TiN/Al₀.₆₇Sc₀.₃₃N/TiN stack in short circuit ((0001)-oriented wurtzite film, Ti-terminated (111) electrodes), 8 cation planes thick, ordered alloy with zigzag chains of the rarer cation, rock-salt TiN strained to fit the film, abrupt single-domain model, with Nb in place of the metal of the electrode's first plane at its top interface, polarized toward the top interface, planes counted from the interface that the polarization points away from
functional: r2SCAN+rVV10
remark: not checked against measurements; the electrode is strained by up to 5.6%
out-of-plane polar cation-anion offset in cation plane 1: 0.63 Å
out-of-plane polar cation-anion offset in cation plane 2: 0.52 Å
out-of-plane polar cation-anion offset in cation plane 3: 0.53 Å
out-of-plane polar cation-anion offset in cation plane 4: 0.54 Å
out-of-plane polar cation-anion offset in cation plane 5: 0.53 Å
out-of-plane polar cation-anion offset in cation plane 6: 0.53 Å